According to GW (G₀W₀@HSE06), CsHNaP (P3m1) (under an applied pressure of 1 GPa) has a theoretical band gap of 2.92 eV.

At the HSE06+D3(BJ) level, HfTe6Ti2 (P-31m) ((0001)-plane biaxial strain: -2%) shows a theoretical band gap of 0.00 eV.

According to HSE06, alpha-Pt2Si ((100)-plane biaxial strain: -2.4%) has a theoretical band gap of 0.00 eV.

According to HSE06, ordered MnCo2Al1.5In1.5 (I4/mmm) has a theoretical band gap of 0.00 eV.